Simulation summary

HSE06+D3 gives triclinic C18H4F4N4S4 in P-1 (P = 2 GPa) a calculated direct band gap of 1.780 eV and a directionally averaged hole effective mass (harmonic mean) of 0.697 m₀.

rev-vdW-DF2 gives orthorhombic Sn3Se2Te in Cmc21 a ΔEf of -0.3 eV atom⁻¹.

WC predicts that trigonal CsScMnI6 in P312 has a calculated E_gap of 1.7 eV.

DFT-r2SCAN predicts that rhombohedral Sc4InAl2N7 in R-3m (P = 1.5 GPa) has a unit-cell edge length a of 3.117 Å, a c lattice constant of 53.23 Å, a theoretical density of 4.969 g/cc, a mean NN distance of 2.186 Å, a min. Al–1NN distance of 2.116 Å and a maximum distance from Al to its first-shell neighbors of 2.136 Å.

DFT-PBEsol predicts that orthorhombic La4Au3Ga in Pmm2 has a ΔEf of -0.7 eV atom⁻¹.

DFT-PBEsol gives TiFe6Ge4Si2 in P6/mmm (-1.5% uniaxial strain along [1-100]) (remark: doubtful) a cell volume per atom of 12 A^3/atom.

GAM gives rock-salt TlCl ((110) biaxial strain, ε = +2%) a calculated E_gap of 2.6 eV. Measurements on unstrained TlCl (Pm-3m) find a band gap of 3.22 eV (indirect).

BEEF-vdW predicts that monoclinic Sc4BiTeSeS in P2/m has a DOS within ~0.2 eV of EF of 0.533 states/eV per atom.